Simulation summary

Formula, Symmetry, Theory, Result
Ca4In2N, I41/amd, r²SCAN, color coordinate L* 74; CIE 1976 a* coordinate 4; b* value 1; C* value in CIELAB color space 4
Ti5Sn2C3, R-3m, r²SCAN, Ti 3d contribution to N(EF) in states per eV per Ti atom 0.55; Sn 5s contribution to N(EF) in states per eV per Sn atom 0.017; Sn 5p contribution to N(EF) in states per eV per Sn atom 0.16; C 2p contribution to N(EF) in states per eV per C atom 0.039
rhombohedral Ba4PuS6, No. 167, r2SCAN+rVV10 shifted to the HSE06 gap, long-wavelength limit of the optical refractive index n∞ 2.25; high-frequency relative permittivity 5.05; index of refraction at 589 nm 2.39; birefringence in the long-wavelength limit 0.065; birefringence Δn at 589 nm 0.094; direct optical absorption onset E_onset at 1 μm⁻¹ 2.57 eV
orthorhombic Ti3Ta3B4, No. 38, r²SCAN, mean Ti Bader volume 10.0 Å3; mean Ta Bader volume 14.6 Å3; mean B Bader volume 11.7 Å3
Mg2Pd3Cu3, Pmmm, r²SCAN, mean Mg Bader volume 5.2 Å3; mean Pd Bader volume 19.5 Å3; mean Cu Bader volume 14.2 Å3
KWF6, Immm, HSE, largest magnitude of the magnetisation integrated over one W-centred atomic sphere 0.44 Bohr magnetons
cubic Mn2Am2O7, No. 227, r2SCAN+U, local magnetic moment on Mn 3.19 Bohr magnetons; local magnetic moment on Am 5.05 Bohr magnetons
Ra2BiAt, R-3m, r2SCAN with spin–orbit coupling, SOC-induced valence-band spin splitting 0.00 meV; valence-band spin-splitting constant 0.00 eV Å; conduction band spin-splitting energy 0.00 meV; conduction-band spin-splitting coefficient α 0.00 eV Å
rhombohedral ScInF6, No. 148, r²SCAN, effective hole mass parallel to the ab plane 10 m₀; hole effective mass along the c axis 6.8 m₀
Ba4PtGa3, Pmm2, r²SCAN, formation energy per atom -0.57 eV/atom
monoclinic Hg2SnF8, No. 12, r²SCAN, mean Hg Bader volume 17.2 Å3; mean Sn Bader volume 9.2 Å3; mean F Bader volume 14.3 Å3
tetragonal Mg3Pt12Ge, No. 123, r²SCAN, hyperbolic bandwidth 0.00 eV; mean imaginary part of the interband dielectric function from 800 to 2500 nm 38
orthorhombic Rb2TlAlAs2, No. 72, r2SCAN+rVV10, 4s orbital population per As atom (occupied states) 1.6; normalized first moment of the occupied As 4s projected density of states about the VBM -10.10 eV; 4p orbital population per As atom (occupied states) 4.1; normalized first moment of the occupied As 4p projected density of states about the VBM -2.09 eV
monoclinic CuPdTe4, No. 10, r2SCAN+rVV10, Cu 3d contribution to N(EF) in states per eV per Cu atom 0.33; Pd 4d contribution to N(EF) in states per eV per Pd atom 0.33; Te 5s contribution to N(EF) in states per eV per Te atom 0.030; Te 5p contribution to N(EF) in states per eV per Te atom 0.62
cubic Sr2AuP, No. 225, HSE, theoretical band-gap energy 0.91 eV
monoclinic Rb3GdI6, No. 5, r2SCAN+rVV10, V/N 51.3 A^3/atom
orthorhombic CsSr2Cl5, No. 71, r2SCAN+rVV10, elastic constant C44 13.7 GPa; elastic constant C55 12.1 GPa; elastic constant C66 8.2 GPa
rhombohedral YPtAuZn, No. 160, r²SCAN, ε2^inter(0.5 eV) 69; ε2^inter(0.75 eV) 45; ε2^inter(1 eV) 26; ε2^inter(1.25 eV) 18; ε2^inter(1.5 eV) 15; ε2^inter(2 eV) 11
orthorhombic HfRhP, No. 62, r²SCAN, color coordinate L* 78; CIE 1976 a* coordinate 1; b* value 4; C* value in CIELAB color space 4
trigonal Bi8Se7, No. 164, r2SCAN+rVV10, 6s orbital population per Bi atom (occupied states) 1.9; occupied Bi 6s band center relative to the Fermi level -10.93 eV; 6p orbital population per Bi atom (occupied states) 2.6; 4p orbital population per Se atom (occupied states) 4.5; occupied Se 4p band center relative to the Fermi level -3.33 eV
hexagonal Hf5GaSn3, No. 193, r²SCAN, "optical dielectric constant (real part, 633 nm) 6.2; Im(ε) at 633 nm 19"
orthorhombic Ti3TaN2, No. 63, r²SCAN, ratio of absorption cross-section to particle volume for a small sphere suspended in water at wavelengths of 400 to 700 nm 15 μm²/μm³; ratio of absorption cross-section to particle volume for a small sphere suspended in water at wavelengths of 700 to 1350 nm 6.1 μm²/μm³
rhombohedral Ba2La2CoW2O12, No. 166, r2SCAN+U, mean Bader effective charge QB of Ba 1.63 e; mean Bader effective charge QB of La 2.21 e; mean Bader effective charge QB of Co 1.44 e; mean Bader effective charge QB of W 3.15 e; mean Bader effective charge QB of O -1.29 e
monoclinic Ba3CaMo2O9, No. 5, r2SCAN+U, maximum integrated spin magnetization within an atomic sphere 0.48 Bohr magnetons; ΔE (lowest non-altermagnetic order minus lowest altermagnetic order) -23 meV per magnetic atom